First-principles data

Formula  Space group  System  Method  Remark  Energy of the highest transition state relative to the substitutional impurity [eV]
titanium  P6_3/mmc, No. 194  Be_i migration  PBEsol on r²SCAN geometries  the same calculation in r2SCAN missed its lab check  1.85